isolated Rh adatom at an Ti-alloyed A-type step edge on Rh(111) (Ti in alternate edge sites) | transition-state theory on PBEsol (remark: the same calculation in r2SCAN+rVV10 missed its lab check on barriers; the added element's arrangement is assumed) | hopping rate per path for step descent at 25 °C: 0.0051 s⁻¹ | hopping rate per path for step descent at 100 °C: 4.5 s⁻¹ | hopping rate per path for step descent at 250 °C: 10000 s⁻¹ | hopping rate per path for step descent at 400 °C: 730000 s⁻¹
single Ru atom adsorbed at an A-type, square-microfaceted step of Cu(111) | transition-state theory on r2SCAN+rVV10 (remark: this method missed its lab check on barriers; the adatom is metastable, as it's lower once it enters or rearranges the surface) | hopping rate per path for step descent at 25 °C: 0.0059 s⁻¹ | hopping rate per path for step descent at 100 °C: 5.1 s⁻¹ | hopping rate per path for step descent at 250 °C: 11000 s⁻¹ | hopping rate per path for step descent at 400 °C: 790000 s⁻¹
isolated Ir adatom at an Ni-alloyed A-type step edge on Ir(111) (Ni in alternate edge sites) | transition-state theory on r2SCAN+rVV10 with PBEsol's prefactor (remark: this method missed its lab check on barriers; the adatom is metastable, as it's lower once it enters or rearranges the surface; the slab's magnetism may be an artefact; the added element's arrangement is assumed) | hopping rate per path for step descent at 25 °C: 2.2 s⁻¹ | hopping rate per path for step descent at 100 °C: 530 s⁻¹ | hopping rate per path for step descent at 250 °C: 280000 s⁻¹ | hopping rate per path for step descent at 400 °C: 9.1e+06 s⁻¹
single Ru adatom at an A step (square microfacet) of Ru(0001) whose edge carries Al in every third site | transition-state theory on r2SCAN+rVV10 with PBEsol's prefactor (remark: this method missed its lab check on barriers; the slab's magnetism may be an artefact; the added element's arrangement is assumed) | hopping rate per path for step descent at 25 °C: 7.7e-05 s⁻¹ | hopping rate per path for step descent at 100 °C: 0.16 s⁻¹ | hopping rate per path for step descent at 250 °C: 970 s⁻¹ | hopping rate per path for step descent at 400 °C: 120000 s⁻¹
a single Al adatom at a B step (with a triangular microfacet) of Al(111) | transition-state theory on RPBE with r2SCAN+rVV10's prefactor (remark: the same calculation in r2SCAN+rVV10 missed its lab check on barriers; only a scale, as the barrier is under 3 kT) | hopping rate per path for step descent at 250 °C: 2e+11 s⁻¹ | hopping rate per path for step descent at 400 °C: 3.4e+11 s⁻¹
a single Ag adatom at a close-packed step of W(110) | transition-state theory on PBEsol with r2SCAN+rVV10's prefactor (remark: the same calculation in r2SCAN+rVV10 missed its lab check on barriers) | hopping rate per path for step descent at 25 °C: 130000 s⁻¹ | hopping rate per path for step descent at 100 °C: 2.8e+06 s⁻¹ | hopping rate per path for step descent at 250 °C: 9.3e+07 s⁻¹ | hopping rate per path for step descent at 400 °C: 6.5e+08 s⁻¹
single Mo adatom at a close-packed step on Mo(110) with Ni in every other edge site | transition-state theory on RPBE with PBEsol's prefactor (remark: the same calculation in r2SCAN+rVV10 missed its lab check on barriers; the adatom is metastable, as it's lower once it enters or rearranges the surface; the added element's arrangement is assumed; the prefactor is assumed, and may be tenfold off) | hopping rate per path for step descent at 25 °C: 9.6e-11 s⁻¹ | hopping rate per path for step descent at 100 °C: 3e-06 s⁻¹ | hopping rate per path for step descent at 250 °C: 0.39 s⁻¹ | hopping rate per path for step descent at 400 °C: 270 s⁻¹